Computed values

DFT-PBE gives a 2D sheet of indium monosulfide a calculated band gap Eg of 1.71 eV.

AM05 predicts that Al2 As1 Ga2 N2 P1 (Pm) has a calculated band gap Eg of 0.00 eV.